Calculated properties

1. Hf2IrAl3 (R-3m), neutral Ir vacancy, 24-atom cell, from the pure elements: MACE-MPA-0 (machine-learned potential) formation energy 3.3 eV
2. VSn2TaSe8 (#10), substitutional Te impurity at the Se site (next to 1 Sn and 2 Ta), substitution level 1/16: r2SCAN+D3(BJ) ΔE_sub 0.6 eV
3. NbCr2Se6, neutral vacancy on the Se sublattice (next to 2 Cr and 1 Nb) in a sheet, cell size N_atoms = 27: mBEEF (remark: doubtful: the result may have an error that comes from the set-up or the analysis) WF 5.5 eV
4. ScInO3 (R3), neutral O vacancy (site 1 of 2), 40-atom cell, from the pure elements: r2SCAN+rVV10 formation energy 5.5 eV
5. Nb2MoZn (#123), substitutional Cu impurity at the Zn site, 25% Cu doping: r²SCAN electronic DOS in a window of about ±0.4 eV centered on the Fermi energy 0.565 states/eV per atom
6. TaIrZn2 (F-43m): GGA-PBEsol (remark: doubtful: the cell is unstable against strain in DFT) elastic stiffness c11 203.1 GPa, elastic stiffness c12 211.3 GPa, elastic stiffness c44 101.4 GPa
7. CaGa4 (#139), substitutional La impurity at the Ca site, substitution level 1/9: BEEF-vdW (remark: doubtful: it includes the strain energy of another functional's geometry) ΔE_sub -0.8 eV
8. AuAg2 (#71), substitutional Cd impurity at the Au site, substitution level 1/9: SevenNet-l3i5 (machine-learned potential) ΔE_sub -0.1 eV
9. MnNb2S6 (#12): HSE (remark: not the ground state) calculated Eg 0.0 eV
10. NbMoAg2Al4 (#25): optPBE-vdW electronic DOS in a window of about ±0.4 eV centered on the Fermi energy 0.671 states/eV per atom
11. Ba2ZrSnO6 (P4/mmm), neutral Sn interstitial, 30-atom cell, from the pure elements: HSE (remark: doubtful: it includes the strain energy of another functional's geometry) formation energy 9.2 eV
12. wolframite-type NiMoO4 (P2/c), Ir substituting for Ni, 1 in 4: HSE (remark: not the ground state; doubtful: it includes the strain energy of another functional's geometry) ΔE_sub 3.1 eV
13. AuZn2Ga(110) surface (#123), 9.8 Å thick layer: HSE WF 4.3 eV
14. Sc4CuC2Sb (#187), substitutional Ge impurity at the Sb site, substitution level 1/4: r²SCAN (remark: doubtful: the cells may differ in a second way, such as a distortion that only some of them made, so their differences needn't come from the stated change) electronic DOS in a window of about ±0.4 eV centered on the Fermi energy 0.469 states/eV per atom
15. PtSeTe(11-20) surface (#156), 3.9 Å thick layer: GGA-PBEsol (remark: doubtful: the gap is so narrow that the bands may be crossed or inverted) calculated Eg 0.0 eV
16. YMn3Al4O12 (Im-3), Cd substituting for Mn, 1 in 6: PBEsol+DMFT (remark: not the ground state) largest lasting magnetic moment of any d shell in the paramagnetic regime 3.978 μB, largest instantaneous d-shell moment m_inst 4.061 μB
17. MnNi3Zn2(10-10) surface (#164), 10.4 Å thick layer: GGA-PBEsol calculated Eg 0.0 eV
18. CrPt2Ni (#119): GGA-PBEsol electronic DOS in a window of about ±0.4 eV centered on the Fermi energy 1.198 states/eV per atom, maximum site-projected spin moment 2.212 μB
19. Co2Pt3(110) surface (#139), 3.8 Å thick layer: r2SCAN+SOC electronic DOS in a window of about ±0.2 eV centered on the Fermi energy 0.920 states/eV per atom, maximum site-projected spin moment 2.234 μB, maximum absolute site-resolved orbital moment m_orb 0.121 μB
20. Sn8Se5S3 (P1): rev-vdW-DF2 atomic volume 26 Å³ per atom
21. Zr3RhN, (110) film, approximately 9 Å thick, indexed in the ordered unit cell, with Sn on the outermost Zr sites: GGA-PBEsol avg. NN distance rNN 2.314 Å, geometric thickness (center to center of the outermost atoms) 8.398 Å, nearest-neighbor distance between a substituted site and the rest of the film 2.368 Å
22. TiCu2Al3 (#6), neutral vacancy on the Cu sublattice (9-fold site), 24-atom supercell, referenced to the pure elements: LDA (remark: doubtful: it includes the strain energy of another functional's geometry) formation energy 1.0 eV
23. Ba2CoPtO6 (#225), substitutional Zn impurity at the Co site, substitution level 1/4: r2SCAN+rVV10 (remark: not the ground state; doubtful: the run may have ended in a false, metastable or unconverged electronic or spin state) ΔE_sub -0.3 eV
24. BiSb5Te9 (#156), substitutional Sn impurity at the Bi site, substitution level 1/4: SCAN+rVV10 (remark: doubtful: it includes the strain energy of another functional's geometry) ΔE_sub 0.0 eV